First-principles data

Q: What does r2SCAN give for the (100) surface of NbMoN (space group P4/nmm) (6.1 Å film)?
A: The electronic density of states near the Fermi level (within about 0.2 eV) is 0.598 states/eV per atom.

Q: What does rev-vdW-DF2 give for a free-standing 2D crystal of copper peroxide (CuO2) (space group #166) (1 layer thick)?
A: The electronic density of states near the Fermi level (within about 0.2 eV) is 1.603 states/eV per atom.

Task: estimate the r2SCAN result for Ag3 Ca1 Ga3 (010) (space group #11) (4.4 Å thick).
Answer: electronic density of states near the Fermi level (within about 0.2 eV) 0.472 states/eV per atom

Task: estimate the r2SCAN result for a (110)-oriented film of Bi2 In1 Y1 (approximately 9 Å thick, with Sc on the outermost Y sites) (remark: doubtful).
Answer: electronic density of states near the Fermi level (within about 0.2 eV) 0.500 states/eV per atom